Crystal, Space group, Method, Energy of formation [eV per atom]
Ta3NbC4, "Cmmm, orthorhombic", r2SCAN, -0.73